Simulation summary

We ran r2SCAN on MnCuAu2 (Fm-3m, No. 225) and found that its magnitude of ms(Mn) with SOC is 4.17 μ_B. When Ni2RhPt8 (C2/m) is calculated with r2SCAN, the partial DOS of Ni 3d states at EF per eV and Ni atom is 1.06, the partial DOS of Rh 4d states at EF per eV and Rh atom is 1.56 and the partial DOS of Pt 5d states at EF per eV and Pt atom is 0.91. When Sr2MgSn (Fm-3m, No. 225) is calculated with r2SCAN, the absorption cross section per unit volume of a small sphere in water from 400 to 700 nm is 18 μm²/μm³ and the absorption cross section per unit volume of a small sphere in water from 700 to 1350 nm is 6.7 μm²/μm³. When La6Ge2PSe3 (C2/m) is calculated with r2SCAN+rVV10, the plasma frequency is 2.69 eV, the vF,rms is 5.99 ×10⁵ m/s, the electrical resistivity times electron MFP is 41.2 ×10⁻¹⁶ Ω m², the lowest Drude plasma frequency is 2.51 eV, the maximum plasma energy ħω_p is 2.81 eV and the product of bulk resistivity and mean free path (ρ0λ) along the optimal axis is 36.8 ×10⁻¹⁶ Ω m².